DFT results

Task: estimate the DD-RSH-CAM result for a Ga dopant on an As site (Ga_As) in alpha-arsenic selenide (on the 4e site with 3 Se neighbours at a mean 2.42 Å).
Answer: nearest-neighbour Ga–Se distance, charge state 0 2.40 Å, Δr(Ga) from the lattice site, q = 0 0.54 Å, nearest-neighbour Ga–Se distance, charge state -2 2.61 Å and Δr(Ga) from the lattice site, q = -2 0.28 Å

Q: What does HSE06 give for a Ga dopant on a Mo site (Ga_Mo) in 2H-molybdenum diselenide (P63/mmc)?
A: The nearest-neighbour Ga–Se distance, charge state 0 is 2.54 Å, the Δr(Ga) from the lattice site, q = 0 is 0.08 Å, the nearest-neighbour Ga–Se distance, charge state -2 is 2.51 Å and the Δr(Ga) from the lattice site, q = -2 is 0.09 Å.

Q: What does HSE06 give for a Ga dopant on a Sb site (Ga_Sb) in orthorhombic antimony triselenide (on the 4c site with 5 Se neighbours at a mean 2.84 Å)?
A: The nearest-neighbour Ga–Se distance, charge state 0 is 2.38 Å, the Δr(Ga) from the lattice site, q = 0 is 0.79 Å, the nearest-neighbour Ga–Se distance, charge state -2 is 2.79 Å and the Δr(Ga) from the lattice site, q = -2 is 0.33 Å.